Relaxed structures from a DFT study of the reaction O-H* + AlHMe2 → O-AlMe2* + H2 (first ligand exchange) on hydroxylated monoclinic HfO2(-111), with 2.3 terminal OH and 2.3 bridging OH per nm²

They can include metastable forms, forms that only their symmetry keeps from distorting, and reference structures, such as a clean host or a free molecule. Many lattices were held, and may come from another functional. Learned potentials proposed many of the starting structures, and made any amorphous part.

A slab (1 Al, 2 C, 19 H, 36 Hf and 78 O atoms), relaxed in r2SCAN+rVV10 with the first 45 atoms held:
136
Lattice="11.8704 0 0 -4.9449 11.0328 0 0 0 27.5" pbc="T T F"
H 5.751 0.775 6.004
H 0.148 4.439 6
H 6.411 8.122 6.001
O 6.536 0.742 6.556
O 0.933 4.409 6.553
O 7.196 8.091 6.554
H 7.313 2.317 6.789
H 1.708 5.995 6.787
H -3.897 9.674 6.787
O 7.827 3.063 7.194
O 2.221 6.74 7.193
O -3.384 10.418 7.194
O 10.59 0.437 7.717
O 4.985 4.115 7.717
O -0.62 7.793 7.717
O 4.18 0.523 7.891
O -1.425 4.201 7.891
O 4.84 7.878 7.891
O 1.743 1.992 8.309
Hf 9.5 2.307 8.263
O 8.008 5.67 8.308
Hf 3.895 5.984 8.263
O 2.403 9.348 8.307
Hf -1.71 9.662 8.263
Hf 6.26 0.164 8.485
O 8.253 0.694 8.528
Hf 3.756 2.563 8.468
Hf 0.655 3.841 8.484
O 2.648 4.372 8.528
Hf -1.849 6.241 8.467
Hf 6.92 7.519 8.484
O -2.957 8.05 8.527
Hf 4.416 9.918 8.467
Hf 0.508 0.409 8.787
Hf 6.774 4.087 8.787
Hf 1.168 7.764 8.787
O 5.817 2.116 9.188
O 0.213 5.793 9.187
O 6.478 9.47 9.187
O -0.556 2.245 9.378
O 5.71 5.923 9.378
O 0.104 9.6 9.378
O 8.502 3.201 9.728
O 2.897 6.879 9.728
O -2.708 10.556 9.728
O 3.7 2.766 10.431
O -1.909 6.452 10.44
O 4.369 10.127 10.435
O 6.608 0.146 10.787
O 1.002 3.832 10.781
O 7.285 7.514 10.796
O 0.21 0.29 10.945
O 6.473 3.98 10.934
O 0.862 7.659 10.944
Hf 5.494 1.978 11.288
Hf -0.127 5.667 11.314
Hf 6.154 9.331 11.287
Hf -0.267 2.28 11.534
Hf 6 5.965 11.533
O 4.22 0.416 11.614
O -1.386 4.083 11.604
O 4.883 7.771 11.589
Hf 0.386 9.636 11.582
O 9.629 1.669 11.681
Hf 8.511 3.481 11.747
O 4.025 5.37 11.679
Hf 2.9 7.181 11.745
O -1.598 9.039 11.696
Hf -2.69 10.857 11.75
Hf 8.354 0.111 11.984
Hf 2.754 3.807 11.965
Hf -2.822 7.449 12.016
O 1.771 1.803 12.338
O 2.433 9.159 12.344
O 8.032 5.465 12.352
O 7.229 1.944 12.496
O 1.631 5.637 12.495
O -3.977 9.302 12.544
O 4.557 3.021 12.826
O -1.077 6.649 12.878
O 5.205 10.315 12.859
O -0.279 2.543 13.56
O 6.016 6.287 13.563
O 0.369 9.886 13.602
O 8.785 3.501 13.9
O 3.207 7.199 13.902
O -2.402 10.912 13.935
O 2.427 3.688 14.046
O -3.19 7.319 14.139
O 3.091 11.03 14.078
Hf 1.464 1.709 14.49
Hf 7.747 5.352 14.479
Hf 2.095 9.045 14.492
Hf -3.631 9.319 14.712
O 5.597 1.439 14.766
Hf 7.589 1.93 14.808
Hf 4.49 3.249 14.782
O -0.01 5.048 14.754
Hf 1.978 5.611 14.781
Hf 5.136 10.575 14.814
Hf -1.118 6.837 14.935
O 6.292 8.758 14.907
O 0.23 0.107 14.954
Hf -1.268 3.448 15.033
O 6.51 3.794 15.021
Hf 4.982 7.161 15.016
O 0.909 7.433 14.972
Hf -0.616 10.927 15.127
O -1.554 8.914 15.344
O 9.666 1.56 15.407
O 4.06 5.274 15.414
O 3.252 1.759 15.525
O 3.917 9.017 15.548
O 9.495 5.245 15.56
O 0.412 2.703 16.086
O 6.609 6.306 16.13
O 1.144 10.068 16.062
H 0.936 3.457 16.482
H 1.63 10.783 16.54
O 7.329 1.393 16.75
O 1.716 4.961 16.698
H 6.359 5.571 16.704
O -3.509 8.993 16.793
H -0.342 6.174 16.99
H -1.204 10.62 16.954
H 8.126 1.362 17.288
H 2.501 4.917 17.252
Al -1.716 8.921 17.258
H 7.642 8.94 17.424
C -0.867 7.027 17.457
H -1.572 6.55 18.147
H -0.053 7.431 18.076
C -1.757 9.335 19.192
H -2.332 10.249 19.387
H -0.75 9.517 19.585
H -2.188 8.532 19.805

A slab (12 H, 36 Hf and 78 O atoms), relaxed in r2SCAN+rVV10 with the first 45 atoms held:
126
Lattice="11.8704 0 0 -4.9449 11.0328 0 0 0 27.5" pbc="T T F"
H 5.751 0.775 6.004
H 0.148 4.439 6
H 6.411 8.122 6.001
O 6.536 0.742 6.556
O 0.933 4.409 6.553
O 7.196 8.091 6.554
H 7.313 2.317 6.789
H 1.708 5.995 6.787
H -3.897 9.674 6.787
O 7.827 3.063 7.194
O 2.221 6.74 7.193
O -3.384 10.418 7.194
O 10.59 0.437 7.717
O 4.985 4.115 7.717
O -0.62 7.793 7.717
O 4.18 0.523 7.891
O -1.425 4.201 7.891
O 4.84 7.878 7.891
O 1.743 1.992 8.309
Hf 9.5 2.307 8.263
O 8.008 5.67 8.308
Hf 3.895 5.984 8.263
O 2.403 9.348 8.307
Hf -1.71 9.662 8.263
Hf 6.26 0.164 8.485
O 8.253 0.694 8.528
Hf 3.756 2.563 8.468
Hf 0.655 3.841 8.484
O 2.648 4.372 8.528
Hf -1.849 6.241 8.467
Hf 6.92 7.519 8.484
O -2.957 8.05 8.527
Hf 4.416 9.918 8.467
Hf 0.508 0.409 8.787
Hf 6.774 4.087 8.787
Hf 1.168 7.764 8.787
O 5.817 2.116 9.188
O 0.213 5.793 9.187
O 6.478 9.47 9.187
O -0.556 2.245 9.378
O 5.71 5.923 9.378
O 0.104 9.6 9.378
O 8.502 3.201 9.728
O 2.897 6.879 9.728
O -2.708 10.556 9.728
O 3.702 2.774 10.434
O -1.901 6.452 10.434
O 4.36 10.139 10.437
O 6.616 0.148 10.782
O 1.01 3.826 10.785
O 7.274 7.511 10.78
O 0.205 0.3 10.938
O 6.47 3.977 10.942
O 0.871 7.657 10.939
Hf 5.496 1.975 11.29
Hf -0.112 5.655 11.292
Hf 6.147 9.339 11.291
Hf -0.271 2.281 11.548
Hf 6.002 5.961 11.54
Hf 0.393 9.639 11.539
O 4.223 0.409 11.592
O -1.382 4.092 11.604
O 4.879 7.769 11.589
O 9.626 1.685 11.688
O 4.028 5.353 11.702
Hf 2.909 7.169 11.748
O -1.58 9.042 11.688
Hf 8.507 3.493 11.755
Hf -2.7 10.851 11.75
Hf 8.354 0.128 12.005
Hf 2.754 3.787 11.987
Hf -2.85 7.478 11.981
O 8.042 5.481 12.345
O 1.764 1.793 12.355
O 2.434 9.155 12.351
O 7.235 1.948 12.497
O 1.633 5.627 12.503
O -3.975 9.309 12.503
O -1.047 6.689 12.838
O 5.194 10.353 12.847
O 4.519 2.938 12.851
O -0.268 2.563 13.578
O 6.011 6.283 13.555
O 0.416 9.956 13.572
O 8.825 3.535 13.919
O 3.193 7.214 13.913
O -2.391 10.878 13.917
O 2.426 3.662 14.085
O -3.16 7.351 14.077
O 3.071 11.023 14.128
Hf 1.466 1.688 14.507
Hf 7.741 5.379 14.493
Hf 2.156 9.046 14.485
O -0.006 5.076 14.743
Hf 7.621 1.993 14.848
Hf 4.495 3.216 14.806
O 6.465 3.82 14.788
Hf 1.99 5.609 14.793
Hf -1.106 6.889 14.801
O 6.269 8.753 14.757
Hf -3.613 9.287 14.804
Hf 5.158 10.564 14.812
O 5.641 1.4 14.905
O 0.257 0.093 14.992
Hf 5.015 7.152 15.033
O 0.912 7.458 15.021
Hf -0.602 10.843 15.031
Hf -1.26 3.474 15.052
O 9.706 1.526 15.354
O 4.062 5.251 15.384
O -1.533 8.937 15.426
O 3.254 1.658 15.561
O -2.331 5.357 15.558
O 3.927 9 15.572
O 0.423 2.719 16.102
O 6.684 6.382 16.086
O 1.032 9.982 16.128
H 0.941 3.471 16.498
H 7.203 7.13 16.493
O 1.712 5.031 16.728
O 7.971 8.675 16.727
H 0.796 9.266 16.73
O 7.603 2.396 16.79
H 2.509 4.974 17.265
H -3.111 8.627 17.276
H 8.267 1.997 17.358

A slab (1 Al, 2 C, 17 H, 36 Hf and 78 O atoms), relaxed in r2SCAN+rVV10 with the first 45 atoms held:
134
Lattice="11.8704 0 0 -4.9449 11.0328 0 0 0 27.5" pbc="T T F"
H 5.751 0.775 6.004
H 0.148 4.439 6
H 6.411 8.122 6.001
O 6.536 0.742 6.556
O 0.933 4.409 6.553
O 7.196 8.091 6.554
H 7.313 2.317 6.789
H 1.708 5.995 6.787
H -3.897 9.674 6.787
O 7.827 3.063 7.194
O 2.221 6.74 7.193
O -3.384 10.418 7.194
O 10.59 0.437 7.717
O 4.985 4.115 7.717
O -0.62 7.793 7.717
O 4.18 0.523 7.891
O -1.425 4.201 7.891
O 4.84 7.878 7.891
O 1.743 1.992 8.309
Hf 9.5 2.307 8.263
O 8.008 5.67 8.308
Hf 3.895 5.984 8.263
O 2.403 9.348 8.307
Hf -1.71 9.662 8.263
Hf 6.26 0.164 8.485
O 8.253 0.694 8.528
Hf 3.756 2.563 8.468
Hf 0.655 3.841 8.484
O 2.648 4.372 8.528
Hf -1.849 6.241 8.467
Hf 6.92 7.519 8.484
O -2.957 8.05 8.527
Hf 4.416 9.918 8.467
Hf 0.508 0.409 8.787
Hf 6.774 4.087 8.787
Hf 1.168 7.764 8.787
O 5.817 2.115 9.188
O 0.213 5.793 9.187
O 6.478 9.47 9.187
O -0.555 2.245 9.378
O 5.71 5.923 9.378
O 0.105 9.6 9.378
O 8.502 3.201 9.728
O 2.897 6.879 9.728
O -2.708 10.556 9.728
O 3.697 2.767 10.434
O -1.904 6.442 10.434
O 4.362 10.121 10.435
O 6.609 0.146 10.784
O 1.007 3.828 10.782
O 7.273 7.517 10.787
O 0.208 0.295 10.939
O 6.469 3.979 10.939
O 0.865 7.652 10.937
Hf 5.491 1.982 11.292
Hf -0.109 5.655 11.292
Hf 6.147 9.334 11.291
Hf -0.27 2.279 11.543
Hf 0.388 9.63 11.542
O 4.223 0.412 11.612
O -1.379 4.091 11.617
Hf 5.995 5.963 11.561
O 4.882 7.771 11.603
O 9.625 1.681 11.673
O 4.021 5.361 11.683
O -1.597 9.039 11.671
Hf -2.697 10.856 11.747
Hf 8.509 3.499 11.753
Hf 2.911 7.171 11.759
Hf 8.358 0.12 11.979
Hf 2.754 3.796 11.984
Hf -2.849 7.464 11.98
O 1.767 1.798 12.349
O 8.03 5.481 12.341
O 2.423 9.149 12.352
O 7.236 1.952 12.492
O 1.634 5.628 12.503
O -3.981 9.307 12.533
O 4.541 3.004 12.837
O -1.053 6.688 12.837
O 5.212 10.353 12.845
O -0.282 2.525 13.573
O 5.981 6.25 13.588
O 0.357 9.868 13.574
O 8.803 3.518 13.912
O 3.206 7.199 13.943
O -2.411 10.882 13.907
O 2.421 3.655 14.079
O -3.165 7.344 14.077
O 3.075 11.024 14.061
Hf 1.465 1.691 14.506
Hf 7.717 5.365 14.507
Hf 2.124 9.036 14.498
O 5.585 1.382 14.72
O -0.011 5.069 14.715
Hf -3.622 9.295 14.741
Hf 7.585 1.926 14.786
Hf 4.488 3.206 14.803
Hf 1.988 5.607 14.796
Hf -1.111 6.88 14.802
O 6.268 8.76 14.831
Hf 5.143 10.579 14.806
O 0.251 0.093 15.005
Hf -1.266 3.474 15.029
O 6.498 3.748 14.963
O 0.893 7.449 15.003
Hf -0.602 10.826 15.035
Hf 5.013 7.139 15.132
O 9.656 1.569 15.401
O 4.049 5.226 15.407
O -1.6 8.938 15.44
O 3.906 9.06 15.523
O 3.259 1.655 15.569
O -2.332 5.336 15.558
O 6.749 6.318 16.031
O 0.417 2.721 16.087
O 1.069 10.07 16.087
H 0.929 3.476 16.488
H 1.588 10.823 16.486
O 7.289 1.325 16.712
O 1.679 5.024 16.724
O -3.874 8.743 16.822
H -3.006 8.779 17.244
H 8.073 1.287 17.268
H 2.456 4.985 17.289
H 4.181 7.363 17.432
Al 7.008 7.324 17.462
C 5.092 7.777 17.903
H 4.866 8.837 18.045
H -2.782 6.356 18.64
C 8.058 6.588 18.936
H 5.05 7.307 18.898
H 7.628 5.653 19.313
H 8.118 7.27 19.792

A slab (1 Al, 2 C, 17 H, 36 Hf and 78 O atoms), relaxed in r2SCAN+rVV10 with the first 45 atoms held:
134
Lattice="11.8704 0 0 -4.9449 11.0328 0 0 0 27.5" pbc="T T F"
H 5.751 0.775 6.004
H 0.148 4.439 6
H 6.411 8.122 6.001
O 6.536 0.742 6.556
O 0.933 4.409 6.553
O 7.196 8.091 6.554
H 7.313 2.317 6.789
H 1.708 5.995 6.787
H -3.897 9.674 6.787
O 7.827 3.063 7.194
O 2.221 6.74 7.193
O -3.384 10.418 7.194
O 10.59 0.437 7.717
O 4.985 4.115 7.717
O -0.62 7.793 7.717
O 4.18 0.523 7.891
O -1.425 4.201 7.891
O 4.84 7.878 7.891
O 1.743 1.992 8.309
Hf 9.5 2.307 8.263
O 8.008 5.67 8.308
Hf 3.895 5.984 8.263
O 2.403 9.348 8.307
Hf -1.71 9.662 8.263
Hf 6.26 0.164 8.485
O 8.253 0.694 8.528
Hf 3.756 2.563 8.468
Hf 0.655 3.841 8.484
O 2.648 4.372 8.528
Hf -1.849 6.241 8.467
Hf 6.92 7.519 8.484
O -2.957 8.05 8.527
Hf 4.416 9.918 8.467
Hf 0.508 0.409 8.787
Hf 6.774 4.087 8.787
Hf 1.168 7.764 8.787
O 5.817 2.115 9.188
O 0.213 5.793 9.187
O 6.478 9.47 9.187
O -0.555 2.245 9.378
O 5.71 5.923 9.378
O 0.105 9.6 9.378
O 8.502 3.201 9.728
O 2.897 6.879 9.728
O -2.708 10.556 9.728
O 3.697 2.766 10.434
O -1.904 6.442 10.434
O 4.362 10.121 10.435
O 6.609 0.146 10.784
O 1.006 3.828 10.783
O 7.273 7.517 10.787
O 0.208 0.295 10.939
O 6.468 3.979 10.939
O 0.865 7.652 10.937
Hf 5.491 1.982 11.292
Hf -0.109 5.655 11.292
Hf 6.147 9.334 11.291
Hf -0.27 2.279 11.542
Hf 0.388 9.63 11.542
O 4.223 0.412 11.613
O -1.379 4.091 11.617
Hf 5.994 5.963 11.561
O 4.881 7.771 11.602
O 9.625 1.681 11.674
O 4.021 5.361 11.683
O -1.597 9.039 11.67
Hf -2.697 10.856 11.747
Hf 8.509 3.499 11.752
Hf 2.911 7.171 11.759
Hf 8.358 0.12 11.979
Hf 2.754 3.796 11.983
Hf -2.849 7.465 11.98
O 1.767 1.798 12.349
O 8.03 5.481 12.34
O 2.423 9.149 12.352
O 7.236 1.952 12.492
O 1.635 5.628 12.504
O -3.982 9.307 12.534
O 4.541 3.004 12.836
O -1.053 6.688 12.837
O 5.212 10.353 12.846
O -0.282 2.524 13.573
O 5.981 6.251 13.588
O 0.356 9.868 13.575
O 8.803 3.518 13.911
O 3.207 7.199 13.943
O -2.411 10.882 13.907
O 2.421 3.655 14.08
O -3.165 7.344 14.077
O 3.075 11.024 14.061
Hf 1.465 1.69 14.506
Hf 7.717 5.364 14.505
Hf 2.124 9.036 14.497
O 5.584 1.381 14.719
O -0.011 5.069 14.714
Hf -3.622 9.295 14.741
Hf 7.584 1.926 14.785
Hf 4.488 3.206 14.802
Hf 1.988 5.607 14.795
Hf -1.111 6.879 14.802
O 6.268 8.76 14.833
Hf 5.143 10.58 14.806
O 0.251 0.093 15.006
Hf -1.266 3.474 15.028
O 6.497 3.749 14.96
O 0.893 7.449 15.004
Hf -0.603 10.826 15.034
Hf 5.013 7.139 15.133
O 9.656 1.569 15.4
O 4.049 5.226 15.408
O -1.601 8.938 15.441
O 3.905 9.061 15.523
O 3.258 1.654 15.569
O -2.331 5.336 15.557
O 6.752 6.316 16.028
O 0.416 2.722 16.087
O 1.068 10.071 16.087
H 0.928 3.478 16.488
H 1.586 10.823 16.487
O 7.287 1.335 16.713
O 1.678 5.024 16.723
O -3.874 8.739 16.824
H -3.005 8.775 17.245
H 8.07 1.303 17.27
H 2.457 4.982 17.285
H 4.177 7.354 17.43
Al 7.007 7.32 17.46
C 5.089 7.773 17.895
H 4.867 8.835 18.027
H -2.796 6.342 18.658
C 8.042 6.581 18.942
H 5.049 7.313 18.894
H 7.601 5.65 19.317
H 8.098 7.265 19.797

A slab (1 Al, 2 C, 17 H, 36 Hf and 78 O atoms), relaxed in r2SCAN+rVV10 with the first 45 atoms held:
134
Lattice="11.8704 0 0 -4.9449 11.0328 0 0 0 27.5" pbc="T T F"
H 5.751 0.775 6.004
H 0.148 4.439 6
H 6.411 8.122 6.001
O 6.536 0.742 6.556
O 0.933 4.409 6.553
O 7.196 8.091 6.554
H 7.313 2.317 6.789
H 1.708 5.995 6.787
H -3.897 9.674 6.787
O 7.827 3.063 7.194
O 2.221 6.74 7.193
O -3.384 10.418 7.194
O 10.59 0.437 7.717
O 4.985 4.115 7.717
O -0.62 7.793 7.717
O 4.18 0.523 7.891
O -1.425 4.201 7.891
O 4.84 7.878 7.891
O 1.743 1.992 8.309
Hf 9.5 2.307 8.263
O 8.008 5.67 8.308
Hf 3.895 5.984 8.263
O 2.403 9.348 8.307
Hf -1.71 9.662 8.263
Hf 6.26 0.164 8.485
O 8.253 0.694 8.528
Hf 3.756 2.563 8.468
Hf 0.655 3.841 8.484
O 2.648 4.372 8.528
Hf -1.849 6.241 8.467
Hf 6.92 7.519 8.484
O -2.957 8.05 8.527
Hf 4.416 9.918 8.467
Hf 0.508 0.409 8.787
Hf 6.774 4.087 8.787
Hf 1.168 7.764 8.787
O 5.817 2.115 9.188
O 0.213 5.793 9.187
O 6.478 9.47 9.187
O -0.555 2.245 9.378
O 5.71 5.923 9.378
O 0.105 9.6 9.378
O 8.502 3.201 9.728
O 2.897 6.879 9.728
O -2.708 10.556 9.728
O 3.697 2.766 10.434
O -1.904 6.442 10.434
O 4.362 10.121 10.435
O 6.609 0.146 10.784
O 1.006 3.828 10.783
O 7.273 7.517 10.788
O 0.208 0.294 10.939
O 6.468 3.979 10.939
O 0.865 7.652 10.937
Hf 5.491 1.982 11.292
Hf -0.11 5.655 11.292
Hf 6.147 9.334 11.291
Hf -0.27 2.279 11.542
Hf 0.388 9.63 11.542
O 4.223 0.412 11.612
O -1.378 4.09 11.618
Hf 5.994 5.963 11.562
O 4.881 7.771 11.602
O 9.625 1.681 11.673
O 4.021 5.361 11.683
O -1.597 9.039 11.671
Hf -2.697 10.856 11.747
Hf 8.509 3.499 11.752
Hf 2.911 7.171 11.759
Hf 8.358 0.12 11.979
Hf 2.754 3.795 11.984
Hf -2.85 7.464 11.98
O 1.767 1.798 12.349
O 8.03 5.481 12.34
O 2.423 9.149 12.351
O 7.236 1.952 12.492
O 1.634 5.628 12.504
O -3.982 9.307 12.535
O 4.541 3.004 12.837
O -1.053 6.688 12.837
O 5.213 10.353 12.846
O -0.282 2.523 13.573
O 5.981 6.25 13.588
O 0.356 9.868 13.574
O 8.803 3.517 13.911
O 3.206 7.2 13.943
O -2.411 10.882 13.908
O 2.421 3.654 14.08
O -3.165 7.343 14.078
O 3.075 11.024 14.06
Hf 1.465 1.69 14.507
Hf 7.716 5.364 14.505
Hf 2.123 9.036 14.497
O 5.584 1.381 14.72
O -0.012 5.069 14.714
Hf -3.622 9.294 14.742
Hf 7.584 1.926 14.784
Hf 4.488 3.206 14.803
Hf 1.988 5.607 14.795
Hf -1.111 6.878 14.802
O 6.268 8.76 14.834
Hf 5.143 10.58 14.806
O 0.252 0.092 15.008
Hf -1.266 3.473 15.027
O 6.498 3.748 14.962
O 0.893 7.448 15.003
Hf -0.603 10.826 15.035
Hf 5.012 7.14 15.134
O 9.656 1.568 15.4
O 4.048 5.226 15.408
O -1.601 8.938 15.44
O 3.905 9.062 15.522
O 3.258 1.654 15.57
O -2.332 5.334 15.558
O 6.749 6.315 16.028
O 0.415 2.722 16.087
O 1.068 10.07 16.087
H 0.927 3.479 16.488
H 1.587 10.823 16.486
O 7.289 1.329 16.712
O 1.678 5.023 16.723
O -3.873 8.734 16.825
H -3.003 8.766 17.243
H 8.074 1.296 17.267
H 2.46 4.979 17.282
H 4.166 7.373 17.416
Al 7 7.32 17.46
C 5.081 7.775 17.887
H 4.864 8.836 18.039
H 9.035 6.279 18.656
C 8.018 6.569 18.946
H 5.04 7.296 18.877
H 7.538 5.667 19.343
H 8.114 7.265 19.788

A slab (1 Al, 2 C, 17 H, 36 Hf and 78 O atoms), relaxed in r2SCAN+rVV10 with the first 45 atoms held:
134
Lattice="11.8704 0 0 -4.9449 11.0328 0 0 0 27.5" pbc="T T F"
H 5.751 0.775 6.004
H 0.148 4.439 6
H 6.411 8.122 6.001
O 6.536 0.742 6.556
O 0.933 4.409 6.553
O 7.196 8.091 6.554
H 7.313 2.317 6.789
H 1.708 5.995 6.787
H -3.897 9.674 6.787
O 7.827 3.063 7.194
O 2.221 6.74 7.193
O -3.384 10.418 7.194
O 10.59 0.437 7.717
O 4.985 4.115 7.717
O -0.62 7.793 7.717
O 4.18 0.523 7.891
O -1.425 4.201 7.891
O 4.84 7.878 7.891
O 1.743 1.992 8.309
Hf 9.5 2.307 8.263
O 8.008 5.67 8.308
Hf 3.895 5.984 8.263
O 2.403 9.348 8.307
Hf -1.71 9.662 8.263
Hf 6.26 0.164 8.485
O 8.253 0.694 8.528
Hf 3.756 2.563 8.468
Hf 0.655 3.841 8.484
O 2.648 4.372 8.528
Hf -1.849 6.241 8.467
Hf 6.92 7.519 8.484
O -2.957 8.05 8.527
Hf 4.416 9.918 8.467
Hf 0.508 0.409 8.787
Hf 6.774 4.087 8.787
Hf 1.168 7.764 8.787
O 5.817 2.116 9.188
O 0.213 5.793 9.187
O 6.478 9.47 9.187
O -0.556 2.245 9.378
O 5.71 5.923 9.378
O 0.104 9.6 9.378
O 8.502 3.201 9.728
O 2.897 6.879 9.728
O -2.708 10.556 9.728
O 3.697 2.766 10.434
O -1.904 6.441 10.434
O 4.362 10.121 10.435
O 6.609 0.146 10.784
O 1.006 3.828 10.783
O 7.273 7.517 10.788
O 0.208 0.294 10.939
O 6.469 3.978 10.939
O 0.865 7.652 10.937
Hf 5.491 1.981 11.292
Hf -0.11 5.655 11.293
Hf 6.147 9.334 11.291
Hf -0.27 2.278 11.542
Hf 0.388 9.63 11.542
O 4.223 0.412 11.613
O -1.379 4.09 11.618
Hf 5.994 5.963 11.561
O 4.881 7.77 11.603
O 9.625 1.681 11.674
O 4.02 5.36 11.683
O -1.597 9.039 11.671
Hf -2.697 10.856 11.746
Hf 8.508 3.498 11.752
Hf 2.911 7.171 11.759
Hf 8.358 0.119 11.979
Hf 2.754 3.795 11.984
Hf -2.849 7.464 11.98
O 1.767 1.798 12.35
O 8.03 5.48 12.341
O 2.423 9.148 12.352
O 7.235 1.951 12.493
O 1.634 5.628 12.504
O -3.982 9.307 12.534
O 4.541 3.003 12.837
O -1.053 6.687 12.838
O 5.212 10.352 12.846
O -0.282 2.524 13.574
O 5.98 6.25 13.588
O 0.356 9.867 13.575
O 8.802 3.517 13.912
O 3.206 7.199 13.942
O -2.412 10.882 13.908
O 2.421 3.654 14.08
O -3.166 7.343 14.078
O 3.076 11.023 14.062
Hf 1.465 1.69 14.507
Hf 7.716 5.363 14.506
Hf 2.123 9.035 14.499
O 5.584 1.381 14.722
O -0.011 5.069 14.718
Hf -3.623 9.295 14.741
Hf 7.584 1.925 14.786
Hf 4.488 3.206 14.803
Hf 1.988 5.607 14.796
Hf -1.111 6.879 14.803
O 6.268 8.76 14.831
Hf 5.143 10.579 14.807
O 0.251 0.093 15.007
Hf -1.266 3.473 15.029
O 6.498 3.748 14.965
O 0.893 7.448 15.005
Hf -0.603 10.825 15.035
Hf 5.013 7.138 15.132
O 9.656 1.568 15.401
O 4.049 5.226 15.409
O -1.6 8.938 15.441
O 3.906 9.059 15.524
O 3.258 1.654 15.57
O -2.332 5.334 15.557
O 6.749 6.317 16.029
O 0.415 2.721 16.088
O 1.068 10.07 16.087
H 0.927 3.478 16.489
H 1.587 10.823 16.486
O 7.29 1.326 16.713
O 1.683 5.019 16.723
O -3.87 8.739 16.824
H -2.998 8.772 17.238
H 8.077 1.284 17.265
H 2.466 4.973 17.279
H 4.193 7.35 17.44
Al 7.013 7.318 17.462
C 5.101 7.778 17.904
H 4.871 8.839 18.029
H -2.795 6.276 18.6
C 8.064 6.555 18.92
H 5.062 7.325 18.907
H 7.601 5.641 19.31
H 8.175 7.235 19.773

A slab (1 Al, 2 C, 17 H, 36 Hf and 78 O atoms), relaxed in r2SCAN+rVV10 with the first 45 atoms held:
134
Lattice="11.8704 0 0 -4.9449 11.0328 0 0 0 27.5" pbc="T T F"
H 5.751 0.775 6.004
H 0.148 4.439 6
H 6.411 8.122 6.001
O 6.536 0.742 6.556
O 0.933 4.409 6.553
O 7.196 8.091 6.554
H 7.313 2.317 6.789
H 1.708 5.995 6.787
H -3.897 9.674 6.787
O 7.827 3.063 7.194
O 2.221 6.74 7.193
O -3.384 10.418 7.194
O 10.59 0.437 7.717
O 4.985 4.115 7.717
O -0.62 7.793 7.717
O 4.18 0.523 7.891
O -1.425 4.201 7.891
O 4.84 7.878 7.891
O 1.743 1.992 8.309
Hf 9.5 2.307 8.263
O 8.008 5.67 8.308
Hf 3.895 5.984 8.263
O 2.403 9.348 8.307
Hf -1.71 9.662 8.263
Hf 6.26 0.164 8.485
O 8.253 0.694 8.528
Hf 3.756 2.563 8.468
Hf 0.655 3.841 8.484
O 2.648 4.372 8.528
Hf -1.849 6.241 8.467
Hf 6.92 7.519 8.484
O -2.957 8.05 8.527
Hf 4.416 9.918 8.467
Hf 0.508 0.409 8.787
Hf 6.774 4.087 8.787
Hf 1.168 7.764 8.787
O 5.817 2.116 9.188
O 0.213 5.793 9.187
O 6.478 9.47 9.187
O -0.556 2.245 9.378
O 5.71 5.923 9.378
O 0.104 9.6 9.378
O 8.502 3.201 9.728
O 2.897 6.879 9.728
O -2.708 10.556 9.728
O 3.701 2.766 10.436
O -1.908 6.444 10.433
O 4.361 10.119 10.434
O 6.613 0.162 10.787
O 1.004 3.824 10.784
O 7.272 7.506 10.783
O 0.205 0.297 10.937
O 6.474 3.972 10.94
O 0.863 7.656 10.939
Hf 5.487 1.979 11.291
Hf -0.114 5.659 11.292
Hf 6.156 9.332 11.292
Hf -0.272 2.275 11.541
Hf 5.995 5.957 11.543
O 4.221 0.415 11.601
O -1.382 4.09 11.612
O 4.887 7.768 11.617
Hf 0.389 9.64 11.561
O 9.614 1.684 11.671
Hf 8.513 3.501 11.747
O 4.02 5.359 11.674
O -1.584 9.038 11.683
Hf 2.904 7.177 11.753
Hf -2.695 10.849 11.759
Hf 8.361 0.109 11.98
Hf 2.753 3.797 11.98
Hf -2.851 7.473 11.984
O 8.033 5.476 12.35
O 2.424 9.158 12.342
O 1.763 1.794 12.352
O 7.229 1.951 12.534
O 1.631 5.63 12.492
O -3.971 9.306 12.504
O 4.552 2.997 12.847
O -1.064 6.681 12.837
O 5.213 10.366 12.837
O -0.303 2.514 13.574
O 5.983 6.202 13.574
O 0.376 9.931 13.587
O 8.799 3.528 13.907
O 3.197 7.196 13.912
O -2.399 10.877 13.941
O 2.415 3.668 14.062
O -3.184 7.332 14.08
O 3.1 11.022 14.078
Hf 1.464 1.681 14.498
Hf 7.73 5.369 14.507
Hf 2.111 9.043 14.508
Hf 7.589 1.941 14.742
O -0.02 5.06 14.72
O 6.254 8.748 14.717
O 5.609 1.406 14.833
Hf 4.484 3.224 14.807
Hf 1.98 5.604 14.785
Hf -1.116 6.884 14.803
Hf -3.617 9.285 14.796
Hf 5.154 10.557 14.802
O 0.233 0.094 15.004
Hf -1.262 3.471 15.034
O 6.517 3.771 15.008
Hf 4.999 7.151 15.028
O 0.893 7.427 14.964
Hf -0.591 10.817 15.131
O 9.612 1.583 15.439
O 4.051 5.246 15.4
O -1.556 8.905 15.409
O 3.246 1.703 15.522
O -2.346 5.332 15.569
O 3.934 9.013 15.559
O 1.142 9.996 16.031
O 0.409 2.715 16.086
O 6.681 6.4 16.088
H 0.927 3.469 16.485
H 7.193 7.157 16.488
O 1.683 5.007 16.712
O 7.945 8.7 16.723
O 7.347 1.383 16.823
H 8.22 1.414 17.235
H 2.467 4.97 17.268
H -3.142 8.656 17.28
H 3.543 0.012 17.451
Al 1.411 10.999 17.464
C 4.451 0.444 17.911
H 4.225 1.507 18.021
H 3.464 9.931 18.598
H 4.409 0.004 18.92
C 2.462 10.237 18.924
H 1.984 9.342 19.339
H 2.597 10.932 19.761
